DFT results

crystal  space group  system  functional  remark  result
quartz (SiO2)  P3221, No. 154  complex formed by an interstitial Cu atom and a C dopant on an O site, in its lowest form at each charge  HSE  not checked against measurements  ΔEf (q = -1, EF = E_VBM) at a hydrostatic volume change ΔV/V0 = -1.5% 80 meV; ΔEf (q = -1, EF = E_VBM) at a hydrostatic volume change ΔV/V0 = +1.5% -78 meV; formation energy at -2% (001) biaxial strain relative to the unstrained crystal, charge state -1, Fermi level at the valence band maximum 179 meV; formation energy at -1% strain under [100] uniaxial stress relative to the unstrained crystal, charge state -1, energetically most favourable orientation, Fermi level at the valence band maximum 33 meV; formation energy at +1% strain under [100] uniaxial stress relative to the unstrained crystal, charge state -1, energetically most favourable orientation, Fermi level at the valence band maximum -57 meV
β-Ga2O3  C2/m  Fe on Ga's site next to Hf on Ga's site, in its lowest form at each charge  HSE  the supercell may bias an open shell's anisotropy; not checked against measurements  hydrostatic strain-induced shift in formation energy for charge state q = 0 at ΔV/V = -1.5% 214 meV; hydrostatic strain-induced shift in formation energy for charge state q = 0 at ΔV/V = +1.5% -210 meV; formation enthalpy change of the defect in charge state 0 with -2% equibiaxial strain in the (001) plane 342 meV; formation enthalpy change of the defect in charge state 0 with +2% equibiaxial strain in the (001) plane -377 meV; formation energy change ΔE_form of the defect in charge state 0 (uniaxial stress ∥ [100], -1% strain) 42 meV; formation energy change ΔE_form of the defect in charge state 0 (uniaxial stress ∥ [100], +1% strain) -41 meV